DFT results

- zinc-blende GaAs (space group F-43m), S on As's site next to Si on Ga's site, charge 0, C3v symmetry, local vibrational mode: the 3rd highest of 3: r2SCAN (remark: may lie within the host's longitudinal optical band) fraction of the mode's kinetic energy localized on the defect's Si atom 0.47, kinetic energy distribution (KED) fraction for the most strongly contributing of 3 As atoms located 2.44 Å from the defect Si 0.10, mode kinetic energy fraction on As at 2.44 Å from the defect Si atom (2nd highest value among 3 such neighbors) 0.09, fraction of the mode's kinetic energy on an As atom 2.44 Å from the defect's Si (3rd largest fraction among 3 such atoms) 0.08, angle between ⟨111⟩ and the displacement of the defect Si atom 2 degrees